Crystal & Space group & Case & experimental value & Functional & Remark & γ$_{surf}$ [J/m2] \\
\hline
ZrTiAs2 & P63mc & (11-20) surface, 3.7 Å film & - & DFT-PBEsol & - & 1.23 \\
trigonal HfZr$_2$Co$_3$ & P$\bar{3}$m1, #164 & (10$\bar{1}$0)-oriented surface, 3.8 Å film & - & DFT-HSE06 & doubtful: it includes the strain energy of another functional's geometry & 2.41 \\
orthorhombic silicon carbide & Amm2, #38 & (010)-oriented surface, 6.3 Å film & SiC (hexagonal, P63mc): mean surface energy 3 J/m² & Tersoff (force field) & doubtful: the reference from which the result counts may be unsound & 1.06 \\
tetragonal Ta$_8$Mo & I4/mmm, #139 & (100)-oriented surface, 14.7 Å film & - & DFT-r2SCAN & - & 2.68 \\